Simulation summary

1. benzaldehyde adsorbed on bare β-Mo2N(001), coverage 0.69 per nm², intact: rev-vdW-DF2 (remark: the same calculation in r2SCAN+rVV10 missed its lab check; the surface is metastable, as it has a lower form) E_slab+ads − E_slab − E_ads,free -3.67 eV
2. the reaction AlBr2Cl* → AlBr2* + Cl* on Al-terminated Al3Ti(110): rev-vdW-DF2 (remark: this method missed its lab check) ETS − EIS, with the adsorbed reactant as initial state 0.19 eV, transition-state energy relative to the gas-phase reactant -1.97 eV
3. Ir cluster with 3 atoms on Ir(111), lowest form found, unreacted with the surface: RPBE (remark: the same calculation in r2SCAN+rVV10 missed its lab check) Eb/n relative to isolated adatoms (positive = attractive) 0.58 eV, energy to remove one atom from the cluster as an isolated adatom 1.06 eV, E_form per atom (vs. bulk metal) 1.23 eV, Eb = (E_slab + n E_atom − E_cluster/slab)/n 5.30 eV
4. pristine W(110), reaction SiMe2(C2H4CF3)(NMe2) → SiC6H13NF3* + CH3* (SiMe2(C2H4CF3)(NMe2) = (dimethylamino)dimethyl(3,3,3-trifluoropropyl)silane), 1.13 nm² cell: r²SCAN+rVV10 (remark: not checked against measurements) reaction energy to the adsorbed products relative to the separated reactants (annealed surface) -3.19 eV
5. wurtzite AlN alloyed with Lu at 16.7% of the cation sites, (0001) film at +1% biaxial strain, one quasi-random Al40Lu8N48 cell: r²SCAN+rVV10 average Born effective charge of Al perpendicular to the c axis 2.59 e, Z*33(Al), mean, with axis 3 along c 2.73 e, average Born effective charge of Lu perpendicular to the c axis 2.83 e, Z*33(Lu), mean, with axis 3 along c 3.21 e, average Born effective charge of N perpendicular to the c axis -2.63 e, Z*33(N), mean, with axis 3 along c -2.81 e
6. CH2CHCC* dissociation to CHCHCC* + H* at the (111) surface of copper: harmonic transition-state theory on optB88-vdW//rev-vdW-DF2 (remark: the same calculation in rev-vdW-DF2 missed its lab check on barriers) decadic logarithm of the forward rate coefficient in s⁻¹ at 200 °C -1.2, decadic logarithm of the forward rate coefficient in s⁻¹ at 300 °C 1.1, decadic logarithm of the forward rate coefficient in s⁻¹ at 400 °C 2.7, common logarithm of the rate constant of the back reaction in s⁻¹ per site, at 300 °C and unit coverages 7.1
7. surface reaction cyclo[CCHCHCHCH](a) → CHCHCHCHC(a) on the Ru(10-15) facet: optB88-vdW//rev-vdW-DF2 (remark: the same calculation in rev-vdW-DF2 missed its lab check) ETS − EIS, with the adsorbed reactant as initial state 0.78 eV
8. monoclinic HfO2 (space group P21/c), Fe on Hf's site, charge -1, 5 unpaired electrons, no free-carrier scattering, 1e20 defects/cm³, axes a < b < c: PBEsol (partly with r²SCAN force constants) + T-matrix and Boltzmann transport (remark: the same calculation in r2SCAN missed its lab check on dopants that give free carriers; the defect's scattering is probably a little low; leaves out scattering by the defect's spin or reorientation; the host's anharmonic force constants fit less well than usual) κL along a at 300 K 11.6 W/(m K), b-axis lattice thermal conductivity κ_lat at 300 K 13.2 W/(m K), lattice thermal conductivity perpendicular to the ab plane at 300 K 10.1 W/(m K)
9. initially bare Si0.5Ge0.5(100), with buckled dimers (p(2×2)), after adsorbing 9.8 F per nm², reaction F(g) → F(surface), 1.23 nm² cell: HSE06//r²SCAN+rVV10 (remark: r2SCAN+rVV10 missed its lab check on metals; a rebuilt layer, which a real surface needn't reach; one random arrangement of the alloy) average reaction energy from zero to this coverage -5.18 eV
10. gaseous (SiCl3)2O, name: hexachlorodisiloxane: r²SCAN-D4//ωB97X-D3(BJ) (remark: this method's mean absolute error is over its lab check's limit) IP_vert 10.59 eV, electron affinity (adiabatic) 0.92 eV
11. bcc Mo(110) / 45.5 O atoms per nm² / hcp Ru(0001) junction, listed from the bottom up, matched at 14:15 surface cells, strained by up to 1.4%, each crystal's close-packed rows turned from the last one's by 11°: r²SCAN + Landauer transport (remark: this method missed its lab check on sharp joins of pure metals; an idealized interface; a lower structure may exist) AR 11.8 fΩ m², average electron reflection coefficient, incident from the bottom Mo 93.2 %, 1 − T̄ for electrons incident from the upper Ru (T̄ = mean transmission probability) 95.2 %, Landauer conductance divided by cross-sectional area 0.07964 ×10¹⁵ S/m²
12. aqueous oxidation of the Ge-Ge bond of GeH(GeH3)(SiH3)-GeH3 (a cluster model of SiGe) by peracetic acid, 3 further explicit waters, etchant at 1 mol/L, one-step oxidation: ωB97M-V/C-PCM//B3LYP-D4 (remark: this method missed its lab check; probably too high, as this functional overestimates saddles with a long O-O bond) Gibbs energy of the transition state relative to the separated reactants (2 Ge-O bonds form, Ge-Ge breaks and O-O breaks, 25 °C) 166.6 kJ/mol
13. the aqueous cleavage of the Si-H bond of Si(SiH3)(NH2)(OH)-H (a cluster model of silicon with nitrogen) by HF2⁻, 3 further explicit waters, etchant at 1 mol/L, an alternative to the lowest path found, associative path: LC-ωPBE-D3(BJ)/SMD//B3LYP-D4 (remark: this method missed its lab check) ΔG‡(25 °C, largest rise from reactants or any earlier minimum) 78.0 kJ/mol
14. HfZrO4 (space group Pc), Ga on Hf's site, net spin 1 μB at charge -2 and 0 μB at charge -3: r²SCAN (remark: one charge is never the lowest (negative U); the same atoms are lower as another defect; such energies were too low in their lab check) vertical optical ionization energy, electron to the conduction band, initial charge state -3 1.58 eV
15. rutile (TiO2), silicon at an interstitial site: DD-RSH-CAM (remark: a lower state may be missing; this method missed its lab check on levels) PL FWHM (300 K, hole capture, initial charge +3) 0.80 eV
16. yttrium replacing hafnium paired with a vacancy of oxygen at the 180-degree domain wall on (010) in polar orthorhombic (Pca21) HfO2, with the tetragonal pattern reversed and the polar layers in register, which is locally Pbca, charge +1, defect at (0, 0, 0) and (0.25, -0.25, 0.25) of the non-polar parent's cell, 3-fold O site, one defect per 53 Å² of wall: HSE06 on r²SCAN+rVV10 geometries (remark: not checked against measurements; uncorrected for its images' field, which can attract the wall) Eb to the domain wall (positive if attractive) 0.023 eV, absolute difference in defect energy between the two domains 0.000 eV
17. gas-phase dissociative ionization e⁻ + Mg(NEtMe)(OH) → Mg(NEtMe) + OH⁺ + 2 e⁻: ωB97M-V//ωB97X-D3(BJ) (remark: not checked against measurements) 0 K thermochemical threshold energy 17.73 eV
18. NiAl (space group Pm-3m, #221), substitutional argon on the nickel site: r²SCAN ΔV_rel, 216-site supercell 17.0 Å3, shortest defect–Al distance 2.66 angstrom, net atomic charge of the Ar defect atom from Bader analysis -0.43 e
19. unimolecular gas-phase decomposition of Bi(SiH3)2 to Bi(SiH3) + SiH3: r²SCAN-D4//ωB97X-D3(BJ) (remark: not checked against measurements) bond cleavage energy at 0 K 1.86 eV
20. low-density a-SiO2, one HF molecule, at one cell's lowest site, centred 2.49 Å from the nearest atom of the undisturbed glass, closest contact H to O 1.59 Å: rev-vdW-DF2 on r²SCAN+rVV10 geometries (remark: not checked against measurements; the glass is a bond-switching model) binding energy of the dissolved species in the host (free gas as zero, negative if bound) -0.44 eV
21. R3m-phase InGaZnO4 doped on the Ga site at W/(W + Ga) = 25 at.% (3.1×10²¹ W atoms/cm³), crystal with Ga and Zn in separate layers, periodic array of neutral dopants, at the undoped r2SCAN lattice, site symmetry m, no spin-orbit coupling: HSE06 on r²SCAN geometries (remark: this method missed its lab check; another form is close in energy, and other methods may prefer it; dopant states pin the Fermi level, so the carrier count is an estimate) calculated ΔEg on doping (host-like band edges) -0.173 eV
22. gaseous NbF4(NCO)⁺, doublet, cation of: tetrafluoro(isocyanato)niobium: ωB97X-D3(BJ) r(Nb-F) (center to ligand) 1.800 angstrom, Nb–N interatomic distance 2.312 angstrom, θ_min(F–Nb–F) 98 degrees, maximum bond angle θ(F-Nb-F) 120 degrees, smallest angle between Nb–F and Nb–N bonds at the same Nb atom 79 degrees, largest F–Nb–N bond angle 176 degrees
23. 4H-SiC, fluorine at an interstitial site complexed with fluorine at an interstitial site, 4H polytype, charge 0, C1 symmetry, local vibrational mode: the highest of 2, mainly a stretch of Si-F, in a phonon gap: r²SCAN (remark: its lab check passed, but had no case like this) harm. freq. 704 1/cm, harmonic wavenumber (¹³C in place of ¹²C at a nearby C) 694 cm-1
24. gaseous Zn(OSiMe3)2: PBE0-D3(BJ) electric dipole moment 0.96 D, HOMO energy level -7.66 eV, calculated HOMO-LUMO energy gap 6.70 eV, ZPE 604.1 kJ/mol, standard molar entropy at 298 K 610 J/(mol K), strongest infrared absorption peak, harmonic wavenumber 994 1/cm